1. the gas-phase reaction ZnI2 + H2O → ZnI(OH) + HI: CCSD(T)//ωB97M-V (remark: not checked against measurements; the saddle lies below the separated products; the barrier from the reactants' complex may be much higher) ΔH^‡ at 298 K for one step, referenced to isolated reactants 84.0 kJ mol⁻¹
2. a 4-atom Al cluster on monolayer h-BN, lowest form found, unreacted with the surface: r²SCAN+rVV10 (remark: this method missed its lab check) −E_form per atom of the adsorbed cluster, relative to isolated adatoms (positive = stable) 1.46 eV, energy required to detach a single atom from the cluster onto the bare surface as an isolated adatom 2.17 eV, per-atom energy with the bulk metal as zero 1.98 eV, per-atom atomisation energy of the adsorbed cluster into gas-phase atoms, leaving the clean slab 1.76 eV, reaction energy for dissociation into adsorbed fragments of 2 and 2 atoms 2.72 eV